Simulation summary

When Na4Cd2S2TeSe (Cm, no. 8) is calculated with PBEsol (remark: doubtful), the low-frequency dielectric constant is 12.3. When Hg8S6TeSe (Pm, no. 6) is calculated with r2SCAN (remark: without LO-TO splitting), the highest phonon wavenumber at q = 0 (without LO–TO splitting) is 270 cm⁻¹.